Calculated properties

Q: What does HSE06 give for C on Si's site with added H near the interface of nitrided SiO2 on the polar faces of 4H-SiC (5.8 Å into the 4H-SiC from interface 1, the Si face, (0001), of 4H-SiC against nitrided SiO2) (remark: one site in one model; not checked against measurements)?
A: The detachment energy of hydrogen as a free atom, with the charge state staying at +1 is 3.61 eV, the detachment energy of hydrogen as a free atom, with the charge state staying at 0 is 2.05 eV, the detachment energy of hydrogen as a free atom, with the charge state staying at -1 is 2.85 eV, the binding energy relative to an isolated H atom (positive if bound) with the Fermi level at the 4H-SiC valence band maximum is 3.51 eV, the H removal energy referenced to the free atom at E_F = (E_c + E_v)/2 of 4H-SiC (positive if bound) is 2.05 eV and the energy cost of removing the bound H as a free atom with E_F at the conduction band edge of 4H-SiC is 2.51 eV.